DFT results

Compound	Space group	Case	Method	Frequency below which heat is carried in 100 nm grains (50%) [cm-1]	Frequency below which heat is carried in 100 nm grains (90%) [cm-1]
Rb2MnO3	Cmcm	evaluated at temperature T = 300 K	r²SCAN+U	236	507
CoAs2O4	P4_2/m	evaluated at temperature T = 300 K	r²SCAN+U	63	246
MgHgSi2As4	I-4	evaluated at temperature T = 600 K	DFT (r2SCAN)	74	140
Rb6Si2O7	P2_1/c	evaluated at temperature T = 300 K	DFT (r2SCAN)	34	201